Q: What does LDA against the same structure give for HfGa (Pbcm, orthorhombic) (compare: structure)?
A: The total energy in the local density approximation minus that of the lower structure in the attempt's report is 13 meV atom⁻¹.